PBE gives a (10$\bar{1}$0)-oriented surface of hexagonal close-packed aluminum (4.9 Å thick film) a density of states within about 0.4 eV of the Fermi level of 0.493 states/eV per atom. rev-vdW-DF2 predicts that Ti$_{4}$C$_{2}$Te$_{3}$Se (space group Amm2, #38) has an energy of mixing from Ti2CTe2 and Ti2CSe2 in the I4/mmm structure of -2.114 meV/atom. rev-vdW-DF2 gives the (110) surface of ScAlN2 (space group P4/mmm) (6.5 Å film) a calculated band gap of 1.15 eV. MACE-MPA-0 (machine-learned potential) predicts that In4AlGa3P8 (space group P3m1) has a shear modulus (Hill average) of 34.48 GPa, a Young's modulus (Hill average) of 89.32 GPa, an elastic constant C11 of 121.3 GPa, an elastic constant C12 of 57.05 GPa, an elastic constant C13 of 41.10 GPa and an elastic constant C33 of 133.5 GPa. LDA gives ordered Hf$_{0.5}$Ti$_{0.5}$O$_{2}$ (space group P2$_{1}$/c, #14) a calculated band gap of 2.01 eV. Measurements on Hf0.5Ti0.5O2 (orthorhombic, Pbcn) find an optical gap of 3.42 eV (film, as deposited, indirect allowed transition, XPS Hf:Ti 0.48:0.52, optical absorption). PBE predicts that the point defect In$_{Sb}^{0}$ in InGaPSb (space group P222$_{1}$, #17) (32-atom cell, chemical potentials of the pure elements) (remark: doubtful) has a formation energy of 1.18 eV. MACE-MPA-0 (machine-learned potential) predicts that TiMoN$_{2}$ (space group P$\bar{6}$m2, #187) has a shear modulus (Hill average) of 140.6 GPa, a Young's modulus (Hill average) of 371.5 GPa, an elastic constant C11 of 580.6 GPa, an elastic constant C12 of 240.0 GPa, an elastic constant C13 of 189.9 GPa and an elastic constant C33 of 723.7 GPa. rSCAN gives the point defect Al$_{Sn}$ in ZnSnSb$_{2}$ (zinc tin antimonide) (space group I$\bar{4}$2d, #122) (12.5% Al doping) a calculated widest gap near the Fermi level of 0.261 eV and a calculated gap between filled and empty levels of 0.000 eV. As measured, undoped ZnSnSb2 (chalcopyrite, I-42d) has a band gap of 0.4 eV. RPBE+D3 gives a (10$\bar{1}$0)-oriented surface of wurtzite gallium arsenide (13.7 Å thick film) an ionization potential of 4.69 eV. Measurements on GaAs (F-43m) find an ionisation energy of 5.56 eV. PBE gives a (11$\bar{2}$0)-oriented surface of HfTaN$_{2}$ (space group P$\bar{6}$m2, #187) (9.1 Å thick film) a density of states within about 0.2 eV of the Fermi level of 0.479 states/eV per atom. PBE predicts that a (100)-oriented surface of BiCuSeO (space group P4/nmm, #129) (5.9 Å thick film) has a surface energy of 0.46 J/m². PBE gives Cu$_{3}$TeS$_{3}$Cl (space group Cm, #8) (biaxially strained by +0.5% in the (11$\bar{2}$0) plane) a lattice constant a of 8.150 Å, a lattice constant b of 7.411 Å and a lattice constant c of 5.531 Å.